NbTa₃Li₄O₁₂ (space group R3, rhombohedral) | r2SCAN meta-GGA | elastic constant (C11) 232 GPa | elastic constant (C12) 56.8 GPa | elastic constant (C13) 80.4 GPa | elastic constant (C33) 273 GPa | elastic constant (C44) 84.6 GPa | elastic constant (C14) 1.4 GPa